Calculated properties

1. Ta3CN2 [C2/m], +1% uniaxial strain along [100]: r2SCAN meta-GGA density of states within about 0.4 eV of the Fermi level 0.340 states/eV per atom, energy relative to the unstrained cell 1.262 meV/atom, uniaxial stress, positive in tension 3.842 GPa